Simulation summary

[r²SCAN] Eu2HOBr [Cmme]: calculated band gap = 0.0 eV
[r²SCAN] MnRuBr5 [Cm]: calculated least direct gap = 0.62 eV
[the RPA on formation and cohesion (on PBE's orbitals)] Li2PtH2 [I4/mmm]: formation energy by the RPA = -0.48 eV per atom
[HSE] CaMnTc2O6 [R3]: formation energy = -2.0 eV per atom